Within r²SCAN+D3(BJ)-ATM, Ti4GaC2S (P-6m2) is found to have a volume of 12.9 Å³/atom.